Simulation summary

Calculations on Al$_{2}$WO$_{6}$ (P$\bar{3}$1m) (temperature: 1600) with PET-MAD, by classical dynamics at 300 K yield a linear expansion coefficient α at 300 K from uMLIP molecular dynamics of 8.4 ppm/K.